reaction Mo(PhEt)* → Mo(cyclo[C(CHCH3)CHCHCHCHCH])* + H* on Mo(110), PhEt: ethylbenzene by RPBE//rev-vdW-DF2 => forward activation barrier from the adsorbed reactant 0.72 eV
T-phase (P42/nmc) Hf$_{0.5}$Zr$_{0.5}$O$_{2}$ (112) film with 8 layers of metal ions and vacuum on both sides, Miller indices referred to a 3.6 × 3.6 × 5.2 Å cell, alternating Hf and Zr planes, 3 NH$_{3}$ adsorbed per 37 Å² cell on each surface by r2SCAN+rVV10 (remark: not checked against measurements; it may have no barrier to the lower form; some molecules are loosely bound and turn easily; sensitive to the arrangement of H; only metastable) => magnitude of the vacuum-level offset between the two faces 0.02 eV
aqueous cleavage of the Si-O bond of Si(OPO(OH)2)(OSiH3)2-OSiH3 (a cluster model of SiO2) by OH⁻, 3 additional explicit H₂O, etchant at 1 mol L⁻¹, associative reaction path by LC-ωPBE-D3(BJ)/SMD//B3LYP-D4 (remark: this method missed its lab check) => free energy of the pre-reaction complex with respect to the isolated reactants at 25 °C -74.5 kJ/mol, Gibbs free energy of the first transition state (Si-O bond formation and H transfer) relative to the separated reactants at 25 °C -42.2 kJ/mol, ΔG of the adduct intermediate with respect to the separate reactants at 25 °C -55.6 kJ/mol, Gibbs free energy of TS2 (Si–O bond cleavage with H transfer) relative to the separated reactants at 25 °C -33.1 kJ/mol, product-complex free energy at 25 °C, referenced to the free reactants -78.8 kJ/mol
hafnium oxide (HfO$_{2}$), primary knock-on oxygen atom, monoclinic baddeleyite, a < b < c, β = 99°, PKA site CN = 4 (Hf), N = 192 atoms, T = 0 K, recoil angle ≈ 3° to [010] and 48° to a bonded neighbor's direction, O atom 2.7 Å ahead at impact parameter 0.4 Å, E$_{PKA}$ = 24.8 eV, one MD run by r2SCAN molecular dynamics (remark: may be off, as a trajectory didn't conserve energy well) => PKA displacement at t = 27.67 fs 2.67 angstrom, PKA displacement at t = 41.95 fs 2.31 angstrom, PKA displacement at t = 61.78 fs 1.97 angstrom, PKA displacement at t = 95.37 fs 1.12 angstrom, PKA displacement at t = 140.69 fs 0.09 angstrom, PKA displacement at t = 208.19 fs 0.13 angstrom
unsupported 6-cation-layer slab model of the rutile (P42/mnm) TiO$_{2}$ (100) surface, lattice relaxed parallel to the surface, original as-cut areas, both faces bare by LDA on r2SCAN+rVV10 geometries (remark: not checked against measurements; these methods wrongly put other TiO2 phases below rutile) => energy relative to bulk rutile (P42/mnm) 293.9 meV per cation
a-InGaZnO$_{4}$, O atom (of a hydroxyl; neighbours Ga at 1.84 Å (which has 4 O), In at 2.12 Å (5 O); H at 1.042 Å; 1.04 Å from the defect) at interstitial H (charge +1; as a hydroxyl; nearest metals Ga at 2.3 Å, In at 2.7 Å, In at 2.8 Å, Ga at 2.8 Å and In at 3.0 Å), 1 eV line broadening, absolute energy scale set by the measured peak of ZnO by r2SCAN with half a core hole (remark: not checked against measurements; a learned potential made the glass) => O K-edge absorption intensity at the top of peak 1 of 2 (as a cross section) 0.94 Mb, O K-edge XAS peak cross-section (peak 2 of 2) 1.47 Mb
amorphous Al$_{2}$O$_{3}$ with 7.2 OH/nm², H2 adsorbed on a full inhibitor layer of acetylacetone (enol) (bound by Hacac + OH* → C5H7O2* + H2O; 3.6 per nm²), in-plane cell area 1.11 nm² by HSE06-D3(BJ)//r2SCAN+rVV10 (remark: r2SCAN+rVV10 missed its lab check on layers' densities and losses; one patch of a glass that a learned potential made; the slab has a lower form) => molecular E$_{ads}$, negative for exothermic adsorption -0.15 eV
Ru(cymene)(chd) adsorbed on Ru(0001) precovered with 3.8 NH per nm², 1.59 nm² cell, chd: 1,3-cyclohexadiene, cymene: p-cymene by optB88-vdW//rev-vdW-DF2 (remark: the same calculation in rev-vdW-DF2 missed its lab check on clean surfaces; it binds differently on the clean surface) => shift in adsorption energy vs. the clean surface (positive if weaker) 0.42 eV
diamond cubic Si (space group Fd-3m), Sb migration by the vacancy mechanism, path: the lowest for long-range travel, on Si's site, paired with a vacancy of Si, charge -1 by DFT (r2SCAN) (remark: a rival form or path lies close; this method missed its lab check) => volume of migration, defined as +∂E$_{m}$/∂p -1.6 Å3, strain derivative of the migration barrier for biaxial strain in the (001) plane (tensile positive), minimum over orientations -134 meV/%, maximum ∂E$_{m}$/∂ε$_{biax}$ over orientations, (001) plane, tensile strain positive 85 meV/%, minimum strain derivative of the migration barrier over orientations, uniaxial stress along [110] (tensile strain positive) -63 meV/%, upper limit over orientations of the slope of hopping barrier versus tensile strain, uniaxial loading along [110] 42 meV/%
dried amorphous SiO2, with strained, exposed Si and 1.4 free OH per nm², W atom (in F5W; bonded to 5 F, and to O of the surface) of reacted WF6 (split into F5W (on O) and F (on Si)), coverage 0.69 per nm² by PBEsol ΔSCF on r2SCAN+rVV10 geometries (remark: its lab check passed, but had no case like this; one small patch, and a learned potential made the glass; the surface is metastable, as it has a lower form; its calibration, in a metal, may not carry over; other products may be lower; less sure, as electrons probably drifted into a level that the hole pulls down; functionals disagree widely; less sure for a transition metal in a compound) => W 4f7/2 core-level binding energy (CLBE, from the surface's pre-adsorption vacuum level, aligned to one measured peak) 43.26 eV
Pb2ZrTiO6 (space group R3m), interstitial Na, with the pure elements as reservoirs by r2SCAN with HSE06 band edges (remark: a lower state may be missing; not checked against measurements) => formation energy ΔE$_{f}$ with the Fermi level at the center of the bandgap 0.35 eV, defect charge state q (E$_{F}$ at midgap) 1 e
single Ru adatom on a free-standing pristine 1T-TiS$_{2}$ monolayer, at its landing site by r2SCAN+rVV10 (remark: this method missed its lab check) => perpendicular distance from the mid-plane of the sheet 2.04 angstrom